Calculated properties

1. HfZr7N4 (P3m1): r²SCAN+SOC (remark: doubtful: it includes the strain energy of another functional's geometry) enthalpy of mixing ΔH_mix from the P-3m1 end members Hf2N and Zr2N -0.057 meV per atom
2. HfZrN (P2/m): r²SCAN+SOC (remark: doubtful: it includes the strain energy of another functional's geometry) enthalpy of mixing ΔH_mix from the P-3m1 end members Hf2N and Zr2N -0.695 meV per atom
3. Hf5Zr3N4 (Cm): r²SCAN+SOC (remark: doubtful: it includes the strain energy of another functional's geometry) enthalpy of mixing ΔH_mix from the P-3m1 end members Hf2N and Zr2N -0.241 meV per atom